Calculated properties

When Ag1 Au1 Ca2 O4 [C2/m] is calculated with r2SCAN, the θD from the mean sound velocity is 351.0 K. When NaCl-type SrO (at 4 gigapascals) is calculated with r2SCAN, the electron effective mass m* is 0.50 m_e. In the lab, SrO (Fm-3m) at ambient pressure shows an electron mass of 0.77 m_e (polaron, Hall mobility).